Simulation summary

Formula & Space group & Functional & ΔEf [eV/atom] \\
\hline
Fe3GaAl2 & P4/mmm, No. 123 & LDA & -0.38 \\